First-principles data

| Formula | Symmetry | Case | Functional | Remark | Result |
|---|---|---|---|---|---|
| trigonal ordered Ge$_{0.5}$Si$_{4.5}$C | P3m1 | +1.5% (0001) biaxial strain | GFN1-xTB (tight binding) | - | electronic DOS in a window of about ±0.4 eV centered on the Fermi energy 0.068 states/eV per atom; energy relative to the unstrained structure 4.718 meV per atom; average in-plane stress (tensile positive) 2.776 GPa |
| tetragonal ordered Hf$_{0.5}$Zr$_{0.5}$N | P4/mmm | - | rSCAN | doubtful: it includes the strain energy of another functional's geometry | E$_{form}$ -2.00 eV/atom |